With HSE06 on r²SCAN geometries, we obtain for a single interstitial Ag atom in a-AlN (Fermi level at mid-gap) (remark: not checked against measurements; a learned potential made the glass) a most stable charge state of 1 e. Calculations on a surface O atom (bonded to 3 Zr, and to Si of the adsorbate; 0.6 Å below the adsorbate-free surface's top heavy atom) beside intact adsorbed Si2Cl6 on surface-hydroxylated m-ZrO2(-111) (4.5 OH_br/nm²) (coverage 0.75 per nm²) with r²SCAN+rVV10 (remark: partly dissociated, with a bond stretched by over 18%; a bond of the surface opens) yield a shortest bond length O-Zr of 2.30 Å, a longest bond length O-Zr of 2.51 Å and a bond length O-Si (to the adsorbate) of 1.73 Å. Calculations on the point defect Cd_Zn in OZn with DD-RSH-CAM (remark: a charge may not be stable; a further charge may be stable) yield an only stable charge of 0.00 e. Calculations on the surface reaction NH3* + I* ⟶ NH2* + HI* on the Co/Si-terminated CoSi2(110) slab with harmonic transition-state theory on RPBE//rev-vdW-DF2 yield a log10 of the forward rate constant in s⁻¹ (200 °C, per site at unit coverages) of -1.7, a log10 of the forward rate constant in s⁻¹ (300 °C, per site at unit coverages) of 0.7, a log10 of the forward rate constant in s⁻¹ (400 °C, per site at unit coverages) of 2.4 and a log10 of the backward rate constant in s⁻¹ (300 °C, per site at unit coverages) of 8.4. With rev-vdW-DF2, we obtain for in-diffusion of N at ferromagnetic Co(0001) (the most weakly bound atom of an adsorbed layer of 10.5 N atoms/nm² (5 per cell), with the others left on the surface, from its most stable site on the surface to that up to 2.15 Å deep) (remark: not checked against measurements; a lower route may have been missed) an overall barrier (without zero-point energy) of 0.85 eV, a zero-point correction to the barrier of 0 eV and a rate prefactor (300 °C) of 6.6e+12 s⁻¹. With B3LYP-D4/C-PCM, we obtain for the initial intermediate of acidic (H3O⁺) hydrolysis of the Si-N bond in the silicon nitride cluster SiF3-NHSiH3 in water (1 further explicit water, etchant at 1 mol/L, associative path; at this point: adduct) a Si-N distance (bond to the leaving group) of 1.906 Å, a Si-O distance (new bond) of 1.792 Å and an angle between the new bond and the bond to the leaving group of 176 degrees. Calculations on vacancy-assisted vanadium migration in Al3Ni2 (space group P-3m1) (on Ni's site, paired with a vacancy of Ni) with optB86b-vdW on r²SCAN geometries (remark: not checked against measurements) yield a solute-vacancy binding energy (positive if they attract) of 0.76 eV. Calculations on one impact of a neutral 5 eV H atom on unsupported ML h-BN (incident along the normal, aimed at a point 0.1 Å from the highest B atom, on a line that passes 0.10 Å from B at the top and 1.38 Å from N at the top, slab at 0 K, depths below the host's highest atom, negative above it) with r²SCAN molecular dynamics (remark: one trajectory, not a mean) yield a distance from the projectile to its nearest atom (at 0.3 fs) of 2.81 Å, a distance from the projectile to its nearest atom (at 2.3 fs) of 2.18 Å, a distance from the projectile to its nearest atom (at 4.4 fs) of 1.55 Å, a distance from the projectile to its nearest atom (at 7 fs) of 0.86 Å, a distance from the projectile to its nearest atom (at 7.4 fs) of 0.83 Å and a distance from the projectile to its nearest atom (at 10.5 fs) of 1.48 Å. With rev-vdW-DF2, we obtain for CO adsorbed on Ru/Si-terminated CsCl-type RuSi(110) precovered with 6.2 CO per nm² (0.97 nm² cell) a shortest bond from adsorbate C to surface Ru of 1.90 Å and a C-O bond length within the adsorbate of 1.15 Å. With r²SCAN+rVV10, we obtain for a surface Si atom (bonded to 2 Si and Ge, and to F of the adsorbate; 0.4 Å below the adsorbate-free surface's top heavy atom) beside reacted ClF3 (split into Cl (on Ge) and 3 × F (on Si)) on bare Si0.5Ge0.5(100), with buckled dimers (p(2×2)) (coverage 0.82 per nm²) (remark: one random arrangement of the alloy; other products may be lower) a bond length Si-Si of 2.37 Å, a bond length Si-Ge of 2.53 Å and a bond length Si-F (to the adsorbate) of 1.61 Å. Calculations on an Al atom (bonded to 4 O at 1.72 to 1.90 Å and 1 Cl at 2.43 Å; bonded to the added Cl; 0.8 Å into the amorphous Al2O3 from the interface) at an O vacancy with added Cl (charge +1; 2.1 Å into the amorphous Al2O3 from the interface) in a stack of amorphous Al2O3 on bixbyite In2O3(001) with PBEsol ΔSCF on HSE06 geometries (remark: atoms' shifts narrowly missed their lab check; one small model of the interface; includes a wider rearrangement of the stack; the frozen core made Al's shifts 12% off in test molecules) yield a core-level Al 2p binding-energy shift (relative to the same atom without the defect) of 0.47 eV, an initial-state part of the Al 2p shift (relative to the same atom without the defect) of 0.58 eV and a final-state (screening) part of the Al 2p shift (relative to the same atom without the defect) of -0.11 eV. With r2SCAN, we obtain for cleavage on the (0001) plane of ZnS (space group P63mc) (wurtzite structure, cut between atomic planes 2.34 Å apart, with Zn outermost on one side and S on the other) (remark: not checked against measurements; may depend on the slab's thickness) a relaxed work of separation (both faces together, in the 1×1 cell) of 3.17 J/m², a rigid work of separation (both faces together, unrelaxed) of 3.29 J/m² and a rigid work of separation per broken bond of 2.58 eV. Calculations on the reaction Ti(CH3)2Cp2(g) + 4 SiH2I2(g) → TiSi(s) + SiI4(g) + 6 C2H4(g) + 2 SiI2(g) with rev-vdW-DF2 (remark: this method missed its lab check, putting depositions too far uphill) yield an electronic reaction energy of 3.42 eV, a reaction free energy with each gas at 1 bar (200 °C) of 0.63 eV, a reaction free energy with each gas at 1 bar (300 °C) of -0.01 eV and a reaction free energy with each gas at 1 bar (400 °C) of -0.63 eV. Calculations on an In atom (bonded to 5 O; to 6 O without the defect; 2.45 Å from the defect) at an O vacancy holding two H (charge 0; as two H on metals; the missing O was bonded to 4 In; nearest metals In at 2.0 Å, In at 2.2 Å, In at 2.3 Å, In at 2.4 Å and In at 3.3 Å) in amorphous In2O3 (a-In2O3) with r2SCAN (remark: not checked against measurements; a learned potential made the glass; with the core hole its sign may differ) yield an initial-state In 1s binding-energy shift (relative to its element's mean in the defect-free film) of -0.36 eV and an initial-state In 1s binding-energy shift (relative to the same atom without the defect) of 0.35 eV. With PBE0-D3(BJ)/SMD//B3LYP-D4 with 12 explicit outer waters, we obtain for the aqueous equilibrium [TiO(C3H4O4)(H2O)4]²⁺ ⇌ [TiO(C3H3O4)(H2O)3]⁺ + H2O + H⁺ (ligand, in any protonation state: malonate) (remark: the same calculation in ωB97M-V/SMD missed its lab check; the method's mean absolute error on like measurements is 2.2 log units) a pKa at 25 °C of -5.6. With HSE06, we obtain for the point defect Mn_i in C-type O3Y2 (remark: a lower state may be missing; this method missed its lab check on levels) a zero phonon line (electron capture at charge +3) of 3.90 eV, a relaxation energy (electron capture at charge +3) of 1.92 eV, an emission peak if radiative (electron capture at charge +3) of 1.98 eV and an emission width at 300 K (electron capture at charge +3) of 0.88 eV. With ωB97X-D3(BJ), we obtain for gaseous W(CO)5(thf) (name: pentacarbonyl(tetrahydrofuran)tungsten) a shortest W-C distance (center to ligand) of 1.973 Å, a longest W-C distance (center to ligand) of 2.057 Å, a W-O distance (center to ligand) of 2.276 Å, a smallest C-W-C angle of 88 degrees, a largest C-W-C angle of 178 degrees and a smallest C-W-O angle of 91 degrees. With DD-r²SCAN, we obtain for the Be_Ga–Va_N complex in GaN (in its lowest form at each charge) (remark: not checked against measurements) a relaxation volume (charge +2, Fermi level at the valence band top) of 3.2 Å³, a relaxation volume (charge +2, Fermi level at the conduction band bottom) of 15.2 Å³, a slope of the formation energy with tensile biaxial strain in the (001) plane (charge +2, Fermi level at the valence band top) of -150 meV/%, a slope of the formation energy with tensile strain under uniaxial stress along [100] (charge +2, Fermi level at the valence band top, minimum over orientations) of -64 meV/% and a slope of the formation energy with tensile strain under uniaxial stress along [100] (charge +2, Fermi level at the valence band top, maximum over orientations) of -24 meV/%. Calculations on an In atom (neighbours O at 2.09, 2.10, 2.20, 2.21 and 2.21 Å; nearest metal Zn at 2.97 Å) in indium zinc oxide (amorphous, 1 In per 5 Zn) (defect-free, quenched sample 4) with r2SCAN (remark: not checked against measurements; a learned potential made the glass) yield an initial-state In 1s binding-energy shift (relative to its element's mean in the defect-free film) of -0.08 eV. With HSE06, we obtain for the Si_C–Va_C complex in diamond (C) (net spin 1 μB at charge +1 and 2 μB at charge 0) a transition level above valence band (+1/0) of 0.08 eV and a transition level below conduction band (+1/0) of 5.21 eV. With rev-vdW-DF2, we obtain for AlBrCl at Al-terminated ZrAl3(110) (D0₂₃ phase) (remark: this method missed its lab check) a formation energy (against Al(s), HBr(g), HCl(g) and H2(g)) of -3.48 eV. Calculations on an F atom (in C5HF6O2; bonded to C, and to Hf of the surface) of reacted hexafluoroacetylacetone (enol) (split into C5HF6O2 (on Hf and O) and H (on O)) on bare (001) surface of monoclinic HfO2 (coverage 0.95 per nm²) with HSE06 ΔSCF on r²SCAN+rVV10 geometries (remark: not checked against measurements; the surface is metastable, as it has a lower form; other products may be lower) yield a core-level F 1s binding-energy shift (relative to F bonded to C in gaseous Hhfac, F-C 1.35 Å) of -1.29 eV. With PBE0-D3(BJ)//ωB97X-D3(BJ), we obtain for the bimolecular gas-phase exchange BBr3 + AlI3 → BBr2I + AlBrI2 (remark: not checked against measurements) a reaction enthalpy at 298 K of 7.4 kJ/mol. With PBEsol, we obtain for the band of the bend of OH bonded to Si (4 modes per cell) at the reacting site after the step O-H* + SiMe3(NMe2) → O-SiMe3* + HNMe2 on Si(111), with one OH on each top Si atom (1.2 nm² cell) (remark: not checked against measurements; an idealized termination; the product may have lower forms) an infrared intensity (per cell, field normal to the surface) of 83 km/mol. Calculations on the reaction W((CH3)3CN)2(N(CH3)2)2* → W((CH3)3CN)(N(CH3)2)2* + (CH3)3CN* on W(110) with harmonic transition-state theory on RPBE//rev-vdW-DF2 yield a log10 of the forward rate constant in s⁻¹ (200 °C) of 10.4, a log10 of the forward rate constant in s⁻¹ (300 °C) of 10.9, a log10 of the forward rate constant in s⁻¹ (400 °C) of 11.3, a log10 of the backward rate constant in s⁻¹ (300 °C, per site at unit coverages) of -8.3 and a log10 of the reaction probability per collision from the gas (300 °C) of -7.1. Calculations on the reaction Si-O + HCl → Si-Cl + H-O of one molecule with one Si-O bond in non-crystalline HfSiO4 (at one 1.6 Å bond picked for a low product, with the attacked Si bonded to 4 O, and the leaving O to 2 Si at an angle of 130° to the bond, in the product) with r²SCAN+rVV10 (remark: a learned potential made the glass; the molecule splits at another bond first; the attacked bond doesn't fully break) yield a distance from the attacked Si to the leaving O of 1.84 Å, a distance from the attacked Si to the molecule's Cl of 2.10 Å, a distance from the molecule's Cl to the transferred H of 2.95 Å and a distance from the leaving O to the transferred H of 1.00 Å. Calculations on the Be_Si–Sc_Si complex in 4H-CSi (space group P6_3mc) (in its lowest form at each charge) with DD-r²SCAN (remark: not checked against measurements) yield a relaxation volume (charge -1, Fermi level at the valence band top) of 4.1 Å³, a relaxation volume (charge -1, Fermi level at the conduction band bottom) of 3.7 Å³, a slope of the formation energy with tensile biaxial strain in the (001) plane (charge -1, Fermi level at the valence band top) of -22 meV/%, a slope of the formation energy with tensile strain under uniaxial stress along [100] (charge -1, Fermi level at the valence band top, minimum over orientations) of -147 meV/% and a slope of the formation energy with tensile strain under uniaxial stress along [100] (charge -1, Fermi level at the valence band top, maximum over orientations) of 165 meV/%. Calculations on the surface dissociation step HfF2* + * → HfF* + F* on Hf/N-terminated HfN(100) with RPBE//rev-vdW-DF2 (remark: this method puts whole depositions too far uphill) yield a reaction energy (each species adsorbed separately) of 0.53 eV. Calculations on C on N's site next to Ge on Al's site in wurtzite AlN (space group P63mc) (charge -2, atom: C with 3 Al at 1.92 to 1.93 Å and 1 Ge at 1.96 Å, part of the defect) with PBEsol ΔSCF on r²SCAN geometries (remark: such values missed their lab check) yield a core-level C 1s binding-energy shift (relative to C on N's site at charge -1) of 0.27 eV. With r²SCAN+rVV10//rev-vdW-DF2, we obtain for the reaction Si3H8* → SiH3SiH2* + SiH3* on Ni-terminated δ-Ni2Si(100) (axes b < a < c) precovered with 13.4 Si per nm² (1.05 nm² cell) (remark: not checked against measurements; the surface itself rearranges) a reaction energy (each species adsorbed separately) of -2.05 eV. Calculations on the reaction H* + H* → H2(g) (recombinative desorption) at two bonded surface atoms (In-H and As-H) on otherwise unpassivated GaAs(110) surface (1.35 nm² cell) with r²SCAN+rVV10 yield a H-H distance at the transition state (a bond that the reaction forms) of 1.18 Å, a In-H distance at the transition state (a bond that the reaction breaks) of 1.86 Å, a As-H distance at the transition state (a bond that the reaction breaks) of 1.80 Å and a lower bound on the transition state's imaginary frequency of 1192 cm-1. Calculations on an O atom (bonded to 3 In and 1 Ga; 3.35 Å from the defect) at interstitial H (charge -1; as a hydroxyl; nearest metals In at 2.1 Å, In at 2.4 Å, In at 2.4 Å, In at 2.7 Å and In at 2.8 Å) in indium gallium oxide (amorphous, 2 In per 1 Ga) with HSE06 on r²SCAN geometries (remark: such values missed their lab check; a learned potential made the glass; the structure isn't a minimum in HSE06; it may ionize in a larger cell; metals trap two of the electrons, and in HSE06 such forms are almost never as stable as charge +1) yield a quadrupole coupling C_Q of ¹⁷O of -1.91 MHz.